| Formula | Case | Method | Mean length of the Bi atom's bonds to the host (in the ninth atomic layer) [Å] | Mean length of the Bi atom's bonds to the host (in the top atomic layer, without that site's H) [Å] |
|---|---|---|---|---|
| Si(001)-(2×1):H | neutral Bi atom on Si's site, 2.36 nm² cell | r²SCAN+rVV10 | 2.63 | 2.71 |